crystal; space group; theory; remark; speed of sound (shear waves, polycrystal) [km/s]; Debye temperature derived from elastic moduli [K]
Cs2ZnSnTeSe3; Cm, #8; r2SCAN; -; 1.510; 153.6
Ti12SnPb3; Imm2, #44; PET-MAD-S 1.6 (machine-learned potential); -; 1.934; 245.4
Zr5Fe4Rh; P4/mmm; PBEsol; -; 2.542; 340.1
GaAl2P3; Cc; PBEsol; -; 4.036; 489.5
TaCrFe2Ir12; Pmm2, #25; PET-OMat-S (machine-learned potential); not the ground state; 2.972; 404.1
HfZr7Fe2Ni2As4; Cm, #8; PET-OMat-S (machine-learned potential); -; 2.890; 368.0
Zr6AlGaSe2; Amm2, #38; r2SCAN; -; 2.904; 348.0
Sr3Ca3HfO8; C2/m, #12; PBEsol; -; 3.616; 476.6
Y5ScRh3Pd3; Imm2, #44; PET-MAD-S 1.6 (machine-learned potential); -; 2.102; 258.3
Y3Sc3P2As3Sb; Cm, #8; r2SCAN; -; 3.342; 388.1
Mg8Ru4AlIn3; Imm2, #44; PET-OMat-S (machine-learned potential); -; 2.324; 289.9
BaSrAgSbO6; I-4, #82; PBEsol; -; 2.368; 330.2
Fe4Pd3Pt2; Imm2, #44; MACE-MPA-0 (machine-learned potential); -; 2.466; 339.1
Sc2FeCo3; P63/mmc, #194; PBEsol; -; 2.882; 407.2
Nb4Co4Si3Ge; P-43m, #215; r2SCAN; -; 4.021; 542.8
MnNi3Ga2; P-3m1, #164; r2SCAN; -; 2.210; 324.4
Ti8Ta4Co3Ni; I4/mmm, #139; MACE-MPA-0 (machine-learned potential); -; 1.890; 256.3
Ag3PdZn2Si4; C2; PBEsol; -; 2.156; 281.4
YBiMo2N6; C2/c, #15; PET-MAD-S 1.6 (machine-learned potential); -; 2.421; 322.0
TaNb5B8; C2; PET-MAD-S 1.6 (machine-learned potential); -; 4.778; 715.2
MoWCo4Ni2; Cmmm, #65; SevenNet-0 (machine-learned potential); -; 2.452; 361.1
CsRbAu2O2; Immm; PBEsol; -; 1.231; 140.7
Zn2ZrTiSn2O10; Cm, #8; rigid-ion Morse (force field); -; 3.655; 519.5
Ni7PdAu6Al2; C2, #5; PET-OMat-S (machine-learned potential); -; 1.821; 253.7
YTaN2O; Pmc21, #26; PBEsol; -; 2.918; 416.1
Ti2Co3NiAl10; Amm2, #38; MACE-MPA-0 (machine-learned potential); -; 4.327; 595.1
Cr4Fe5; I4/mmm; PBEsol; -; 3.684; 552.2
SrMnPdAs2; I-4m2, #119; PBEsol; -; 2.048; 253.3
Mn4CoNi3; Fmm2, #42; MEAM (force field); not the ground state; 2.717; 400.2
V4NiPd2; Cmmm, #65; MACE-MPA-0 (machine-learned potential); -; 2.969; 412.4
Mg4NiRhCo2Sb4; I222, #23; MACE-MPA-0 (machine-learned potential); -; 1.967; 247.2
CuAgAl2STe3; P1; r2SCAN; -; 2.153; 241.1